Calculated properties

r2SCAN+rVV10 predicts that cubic MgAg(110)/tetragonal BaSrTi2O6(100) [perovskite (110)] (remark: this method failed a lab check: work of separation) has a work of separation of 1.36 J/m². r2SCAN+rVV10 gives PbFCl-type LaSF(001)/rhombohedral KYS2(0001) a work of separation of 0.246 J/m², a shortest distance across of 3.21 Å and an interface dipole of 2.14 eV. r2SCAN+rVV10 predicts that orthorhombic CsS(011)/cubic Ge(110) has a work of separation of 0.441 J/m², a shortest distance across of 2.61 Å and an interface dipole of -2.18 eV. r2SCAN+rVV10 gives P-3m1 BaMg2Bi2(0001) on P63mc BeO(11-20) a work of separation of 0.383 J/m², a shortest distance across of 2.28 Å and an interface dipole of 0.798 eV.